* 3C-SiC (space group F-43m), Li on Si's site: hybrid DFT (HSE06) distance from the Li atom to its nearest neighbour, C (charge -2) 2.00 Å, displacement of the Li atom from the lattice site (charge -2) 0.10 Å, distance from the Li atom to its nearest neighbour, C (charge -3) 2.04 Å, displacement of the Li atom from the lattice site (charge -3) 0.01 Å
* C (space group Fd-3m), Li on C's site: DD-RSH-CAM distance from the Li atom to its nearest neighbour, C (charge -2) 1.69 Å, displacement of the Li atom from the lattice site (charge -2) 0.13 Å, distance from the Li atom to its nearest neighbour, C (charge -3) 1.71 Å, displacement of the Li atom from the lattice site (charge -3) 0.01 Å